Computed values

At the r²SCAN level, the (10-10) facet of scandium iridium arsenide Sc6IrAs2 (P-62m) (d_slab = 12.6 Å) shows a density of states within about 0.2 eV of the Fermi level of 1.027 states/eV per atom.
According to HSE03, the (101) facet of V-Co-Ga compound VCo3Ga2 (P4/mmm) (d_slab = 10.4 Å) has a density of states within about 0.2 eV of the Fermi level of 0.365 states/eV per atom.
According to HSE, the (100) facet of Ta-W compound Ta4W (I4/m) (d_slab = 10.9 Å) has a density of states within about 0.2 eV of the Fermi level of 0.765 states/eV per atom.
According to SCAN+rVV10, the (001) facet of Sr-Mg-Ag compound SrMg4Ag2 (P42/mnm) (d_slab = 11.4 Å) (remark: doubtful) has a density of states within about 0.2 eV of the Fermi level of 0.466 states/eV per atom.
At the LDA level, the (110) facet of Ru-Pd-Ga compound RuPdGa2 (P4/mmm) (d_slab = 6.5 Å) shows a density of states within about 0.2 eV of the Fermi level of 0.537 states/eV per atom.
At the vdW-DF2 level, the (100) facet of Hf-Pt compound HfPt8 (I4/mmm) (d_slab = 16.8 Å) shows a density of states within about 0.2 eV of the Fermi level of 1.039 states/eV per atom.
At the GGA-PBEsol level, the (101) surface of Zr4RuRh (P4/mmm) (15.6 Å film) shows a density of states within about 0.2 eV of the Fermi level of 0.843 states/eV per atom.
At the r²SCAN level, the (10-10) facet of Pd-Ag-Sn compound Pd2AgSn2 (P-3m1) (d_slab = 11.8 Å) shows a density of states within about 0.2 eV of the Fermi level of 0.375 states/eV per atom.
At the GGA-PBEsol level, the (10-11) facet of Ir-Ni compound Ir2Ni3 (R-3m) (d_slab = 9.1 Å) shows a density of states within about 0.2 eV of the Fermi level of 1.744 states/eV per atom, a spin polarisation near the Fermi level of -19.64 % and a largest spin moment on one atom of 0.558 μB.
At the r²SCAN level, the (100) facet of scandium vanadium antimonide ScVSb (Pnma) (d_slab = 10.7 Å) (remark: doubtful) shows a density of states within about 0.2 eV of the Fermi level of 0.724 states/eV per atom, a spin polarisation near the Fermi level of 25.42 % and a largest spin moment on one atom of 2.947 μB.
At the vdW-DF2 level, the (110) surface of Pd4Cu5 (I4/mmm) (22.6 Å film) shows a density of states within about 0.2 eV of the Fermi level of 0.467 states/eV per atom.
At the HSE level, the (001) facet of oP10-chromium tetraboride (d_slab = 5.7 Å) shows a density of states within about 0.2 eV of the Fermi level of 0.370 states/eV per atom.
At the GGA-PBEsol level, the (11-20) surface of LaPtPdIn (R3m) (9.2 Å film) shows a density of states within about 0.2 eV of the Fermi level of 0.581 states/eV per atom.
According to r²SCAN, the (110) surface of Hf5Mn4Ga (P4/mmm) (8.9 Å film) has a density of states within about 0.2 eV of the Fermi level of 0.881 states/eV per atom, a spin polarisation near the Fermi level of -23.33 % and a largest spin moment on one atom of 3.562 μB.
According to HSE, the (101) surface of Au5Ag4Zn (P4/mmm) (11.4 Å film) (remark: doubtful) has a density of states within about 0.2 eV of the Fermi level of 0.272 states/eV per atom.
According to MGGAC, the (110) facet of Ba-Ca-Zn compound BaCa4Zn (P4/mmm) (d_slab = 10.8 Å) (remark: doubtful) has a density of states within about 0.2 eV of the Fermi level of 1.037 states/eV per atom.